Calculated properties

At the r2SCAN with HSE06 band edges level, the Si(001)/TaV₂ interface (remark: this method failed its lab check) shows an electron barrier of 0.45 eV and a hole barrier of 0.67 eV.
At the r2SCAN+rVV10 with HSE06 band edges level, orthorhombic ZrSi₂(021) on a tetragonal AlInP₂(112) [zincblende (110)] substrate (remark: this method failed a lab check: a barrier's change between two metals on one substrate) shows an electron barrier of 0.73 eV and a hole barrier of 1.46 eV.
At the r2SCAN meta-GGA level, CrFe/a-ZrO₂ (remark: a learned potential made the glass) shows a work function of the parted electrode of 4.249 eV and a unrelaxed work of separation of 3.143 J/m².
According to r2SCAN+rVV10, the Tl(0001)/LaPO₄(001) interface has a spacing of 2.29 Å.
At the r2SCAN+rVV10 with HSE06 band edges level, R3m MoS2(0001) on Cmc21 Mg2PN3(100) shows a valence offset (film less substrate) of -0.46 eV and a conduction offset (film less substrate) of -4.20 eV.
According to r2SCAN+rVV10, Pm-3m HoMg(110) on R-3c LaAlO3(11-20) (remark: this method failed a lab check: work of separation) has a work of separation of 2.64 J/m².
According to r2SCAN meta-GGA, the 4H-SiC(0001̄)/Ca₂In interface has an interface energy of 1.35 J/m².
At the r2SCAN meta-GGA level, a film of a-Al₀.₅In₀.₅O₁.₀₉N₀.₂₇ on GaN (remark: a learned potential made the glass) shows an insulator density of 4.878 g/cm³ and an insulator's optical permittivity of 3.952.
According to r2SCAN meta-GGA, the AlP(001)/IrSi interface has an interface energy of 1.49 J/m².
According to r2SCAN with HSE06 band edges, crystalline TiWN₂/a-ZrO₂ (remark: a learned potential made the glass; doubtful) has a hole barrier of 4.216 eV.
At the HSE06+SOC level, the junction between AlAs₀.₁₂₅Sb₀.₈₇₅ and AlSb, strained to GaSb (001) shows an electron barrier from the first layer into the second of 0.023 eV, a hole barrier from the first layer into the second of -0.075 eV, a theoretical first layer's gap of 1.508 eV and a theoretical second layer's gap of 1.456 eV.
At the r2SCAN meta-GGA level, Ni3Sn4 on In2AsP(001) shows an interface energy of 0.79 J/m².
At the HSE06+SOC level, the junction between AlN and Al₀.₇₅Ga₀.₂₅N, strained to Al₀.₈₁₂₅Ga₀.₁₈₇₅N (0001) (remark: this method failed a lab check: barrier for holes) shows a hole barrier from the first layer into the second of -0.130 eV.
At the r2SCAN with HSE06 band edges level, the 4H-SiC(0001)/TiPt₈ interface (remark: this method failed its lab check) shows an electron barrier of 1.85 eV and a hole barrier of 1.29 eV.
At the r2SCAN+rVV10 level, a film of cubic CsPbCl₃(100) on cubic Co₃O₄(100) shows a work of separation of 0.91 J/m², a shortest distance across of 2.24 Å and an interface dipole of -0.22 eV.
According to r2SCAN+rVV10, a film of InSe(0001) [P6₃/mmc] on rhombohedral NaYS₂(0001) has a work of separation of 0.29 J/m², a shortest distance across of 3.14 Å and an interface dipole of 0.77 eV.
According to r2SCAN meta-GGA, the Si(111)/MoSi₂ interface, with Y segregation has an interface energy of 1.20 J/m².
At the r2SCAN meta-GGA level, the O-terminated diamond(111)/Re interface shows an interface energy of -2.36 J/m².
According to HSE06 hybrid DFT, the Si₀.₇₅Ge₀.₂₅/Si(110) interface (remark: the alloy is an ordered stand-in) has a valence band offset (Si0.75Ge0.25 less Si) of 0.20 eV and a conduction band offset (Si0.75Ge0.25 less Si) of -0.09 eV.
At the r2SCAN with hybrid band edges level, a film of a-Hf₀.₆Ti₀.₄O₁.₄₅N₀.₃₆ on GaN (remark: a learned potential made the glass; this method failed a lab check: barrier for electrons) shows an electron barrier of 0.704 eV.
At the HSE06+SOC level, the junction between Al₀.₈₇₅Ga₀.₁₂₅As₀.₈₇₅Sb₀.₁₂₅ and GaAs, strained to GaAs (001) shows an electron barrier from the first layer into the second of -0.081 eV, a hole barrier from the first layer into the second of -0.236 eV, a theoretical first layer's gap of 1.621 eV and a theoretical second layer's gap of 1.304 eV.
According to r2SCAN+rVV10, a film of hexagonal TaB₂(101̄1) on monoclinic SrBiO₃(101̄) (remark: this method failed a lab check: work of separation) has a work of separation of 2.90 J/m².
At the r2SCAN meta-GGA level, the diamond(110)/NbNi₃ interface shows an interface energy of 3.83 J/m².
At the r2SCAN+rVV10 with HSE06 band edges level, Fm-3m VN(100) on I4/mmm Sr2TiO4(001) (remark: this method failed a lab check: a barrier's change between two metals on one substrate) shows an electron barrier of 0.24 eV and a hole barrier of 3.29 eV.
According to r2SCAN with hybrid band edges, a film of a-B₀.₇Dy₀.₃O₁.₅ on 4H-SiC (remark: a learned potential made the glass; 4f levels left out) has a hole barrier of 2.578 eV.
According to r2SCAN with HSE06 band edges, the 4H-SiC(0001)/Mg₂Y interface (remark: this method failed its lab check) has an electron barrier of 2.08 eV and a hole barrier of 1.06 eV.
At the r2SCAN+rVV10 level, monolayer WTeS stacked on monolayer HgI₂ shows a binding energy of 11.53 meV/Å², a spacing of 3.507 Å and an interface dipole of -0.002 eV.
According to r2SCAN+rVV10 with HSE06 band edges, a film of rhombohedral GeTe(112̄0) on monoclinic Ba₂TiO₄(101̄) has a valence offset (film less substrate) of 3.39 eV and a conduction offset (film less substrate) of -1.67 eV.
At the r2SCAN with HSE06 band edges level, the 4H-SiC(0001)/Ti₂In₅ interface (remark: this method failed its lab check) shows an electron barrier of 1.41 eV and a hole barrier of 1.73 eV.
According to r2SCAN+rVV10 with HSE06 band edges, tetragonal La₂BiO₂(103) on a cubic Li₂S(110) substrate (remark: this method failed a lab check: a barrier's change between two metals on one substrate) has an electron barrier of 1.77 eV and a hole barrier of 2.56 eV.
At the r2SCAN+rVV10 with HSE06 band edges level, the Mo(110)/ScPO₄(100) interface shows an electron barrier of 1.92 eV.
At the HSE06 hybrid DFT level, Zr_Co at the B-type CoSi₂(111)/Si(111) interface (at a coverage of 1.95 × 10¹⁴ atoms cm⁻²) (remark: another sort of site lies lower; a lone dopant may differ; an idealized interface; the same calculation in r2SCAN failed its lab check) shows a shift of the electron barrier (doped less clean) of 0.00 eV.